Computed values

- Nb4Se5S3, sheet: LDA (VWN) average DOS within approximately ±0.4 eV of the Fermi level 0.658 states/eV per atom
- LaScIr4 (F-43m), neutral Ir-on-Sc antisite, 24-atom cell: GGA-PBEsol average DOS within approximately ±0.4 eV of the Fermi level 0.860 states/eV per atom
- NiAs-type iron(II) telluride, neutral vacancy on the tellurium sublattice, 32-atom cell: GGA-PBE average DOS within approximately ±0.4 eV of the Fermi level 1.045 states/eV per atom, spin polarization near EF -40.21 %, total magnetic moment per cell 33.13 μB, largest on-site spin moment 2.195 μB
- WTi5C6 (P-1): GGA-PBE average DOS within approximately ±0.4 eV of the Fermi level 0.268 states/eV per atom
- fcc titanium: r2SCAN meta-GGA average DOS within approximately ±0.4 eV of the Fermi level 1.493 states/eV per atom
- Hg₇Rb₂ (#164): r2SCAN meta-GGA average DOS within approximately ±0.4 eV of the Fermi level 0.333 states/eV per atom
- C₃Mo₃NTi (#156): r2SCAN meta-GGA average DOS within approximately ±0.4 eV of the Fermi level 0.479 states/eV per atom
- ordered Ge₁.₅Si₁.₅C (#156): DFT-LDA average DOS within approximately ±0.4 eV of the Fermi level 0.269 states/eV per atom